formula	space group	system	method	remark	result
Bi2OS2	P4/nmm, No. 129	-1.5% biaxial strain in the (110) plane	HSE06+D3	without LO-TO splitting	maximum zone-center phonon frequency (no LO-TO splitting) 504 cm⁻¹
tungsten vanadium carbide (WVC2)	R-3m, No. 166	-	vdW-DF3-opt1	-	V/N 9.6 Å³/atom
TiPdGeSi	Pmn2_1, No. 31	-	PET-MAD-S 1.6 (machine-learned potential)	-	polycrystalline shear modulus in the Voigt-Reuss-Hill approximation 43.80 GPa; VRH-averaged elastic modulus E 117.0 GPa; Poisson's ratio (Voigt–Reuss–Hill average) 0.336; vL (polycrystal) 5.177 km/s; transverse sound velocity vt of the polycrystalline aggregate 2.573 km/s; Debye temperature derived from elastic moduli 341.2 K
palladium(II) selenate	C2/c, No. 15	+1.2% uniaxial strain along [100]	PBEsol	-	longest O–neighbour distance in the first coordination sphere 1.684 Å; average Poisson strain -0.712 %
niobium zirconium nitride (NbZrN)	P4/nmm, No. 129	-	SevenNet-l3i5 (machine-learned potential)	-	bulk modulus 117 GPa
lead hexafluorozirconate	Fm-3m, No. 225	-	LDA	-	calculated Eg (direct) 5.438 eV
intermetallic NiAu4Cu	P4/mmm, No. 123	-	r2SCAN	-	ΔEf 0.02 eV per atom
intermetallic LaAuGa	Imm2, No. 44	-	PET-OMat-S (machine-learned potential)	-	polycrystalline shear modulus in the Voigt-Reuss-Hill approximation 33.83 GPa; VRH-averaged elastic modulus E 87.39 GPa; highest Γ-point phonon frequency of the simulation cell 182.4 cm⁻¹; Poisson's ratio (Voigt–Reuss–Hill average) 0.292; vL (polycrystal) 3.476 km/s; transverse sound velocity vt of the polycrystalline aggregate 1.885 km/s
In3GaSe4I4	P1, No. 1	-	HSE06+D3(BJ)	-	bulk modulus 19 GPa
Mg4SiGeO8	I-4, No. 82	-	rigid-ion Morse (force field)	-	bulk modulus 113 GPa
barium magnesium telluride (Ba3MgTe4)	Pm-3m, No. 221	-	LDA	doubtful: the cell and its end members may not have kept one structure	mixing enthalpy with respect to Fm-3m BaTe and Fm-3m MgTe 153.2 meV per atom
magnesium boronitride	P4/mmm, No. 123	-	PET-OMAD-S (machine-learned potential)	-	ΔEf -0.91 eV per atom
intermetallic Ti2ZnGa	I4/mmm, No. 139	-	r2SCAN	-	phonon resistivity ρph perpendicular to c at T = 300 K 22.17 micro-ohm cm; c-axis ρe-ph at 300 K 53.77 micro-ohm cm; λ 0.347; electron mean free path (EMFP) at 300 K 4.515 nm
Li3Rh6SiGe2	Immm	-	PBEsol	-	vL (polycrystal) 6.097 km/s; transverse sound velocity vt of the polycrystalline aggregate 3.437 km/s; Debye temperature derived from elastic moduli 494.7 K
BaZrAs2O8	P-3	-	LDA	-	calculated energy band gap 4.14 eV
scandium indium aluminum nitride (Sc3In3Al2N8)	P2/m, No. 10	-1% uniaxial strain along [010]	CAM-B3LYP	-	calculated energy band gap 6.10 eV
YBiS2Se	P2/m	-	rVV10	-	V/N 27.5 Å³/atom
AsGa2Al2N5	R3m, No. 160	-	HSE06	-	ΔEf -0.47 eV per atom
Mg2LiNi	P4/mmm	-	WC	doubtful	mean carrier speed at the Fermi energy 4.904 10⁵ m/s
Na4H2O2BrCl	Pm, No. 6	-	CAM-B3LYP	-	calculated Eg (direct) 7.750 eV
intermetallic TaRhPtPd	I-4m2, No. 119	-	PBEsol	-	lowest optical-branch frequency at the BZ center (negative for an imaginary mode) 118.5 cm⁻¹; phonon resistivity ρph perpendicular to c at T = 300 K 18.73 micro-ohm cm; c-axis ρe-ph at 300 K 14.47 micro-ohm cm; λ 0.309; electron mean free path (EMFP) at 300 K 8.065 nm
ZnHfN2	I41/amd	-	r2SCAN	-	electron band mass 0.39 m0
NiAuSn2	P-3m1	-	PBEsol	-	D(E) averaged from about 0.2 eV below to about 0.2 eV above EF 0.441 states/eV per atom; mean carrier speed at the Fermi energy 7.489 10⁵ m/s
intermetallic Li3CeBi2	P-3m1, No. 164	-	LDA	-	net magnetization 0.16 μ_B/atom
intermetallic MoPd2	Immm, No. 71	-	r2SCAN	-	V/N 14.8 Å³/atom
barium magnesium platinum oxide (BaMgPtO3)	C2/m, No. 12	-	PBEsol	doubtful	εs 15.0
PbGe5C2	Pmm2	-	HSE06	-	V/N 18.6 Å³/atom
SnGe5N8	F-43m	+1.6% biaxial strain in the (001) plane	r2SCAN	-	V/N 10.6 Å³/atom
Au2CdSnSeTe3	Cm, No. 8	-	r2SCAN	-	V/N 31.8 Å³/atom
zirconium zinc carbide (Zr2ZnC)	P6_3/mmc, No. 194	-	optB86b-vdW	-	D(E) averaged from about 0.2 eV below to about 0.2 eV above EF 0.790 states/eV per atom
Al2SeS	R3m	-	r2SCAN+rVV10	-	calculated energy band gap 1.61 eV
rubidium potassium thallium iodide (RbK3Tl2I6)	C2, No. 5	-	PET-MAD-S 1.6 (machine-learned potential)	-	bulk modulus 12 GPa